DFT results

Crystal; Symmetry; Case; Method; Remark; Work function Φ [eV]
NbMo2; P-3m1; (10-10) surface, 5.3 Å film; DFT (PBEsol); doubtful: the cells may differ in a second way, such as a distortion that only some of them made, so their differences needn't come from the stated change; 4.20
orthorhombic HfTiSi₄; F222; (110) facet, thickness t = 4.2 Å; DFT (PBEsol); -; 3.65
orthorhombic AuGa; Pnma; (001) facet, thickness t = 6.3 Å; PBEsol+D3; -; 4.17
NbSSe; -; sheet; r2SCAN+rVV10; doubtful; 6.03